First-principles data

CN₂Zr₃ (Immm) by WC (remark: doubtful: it includes the strain energy of another functional's geometry) → energy of mixing from ZrN and ZrC in the Fm-3m structure -38.46 meV/atom
CN₃Zr₄ (Pm3̄m) by PW91 → energy of mixing from ZrN and ZrC in the Fm-3m structure -28.24 meV/atom
C₃NZr₄ (Pm3̄m) by rSCAN (remark: doubtful: it includes the strain energy of another functional's geometry) → energy of mixing from ZrN and ZrC in the Fm-3m structure -49.37 meV/atom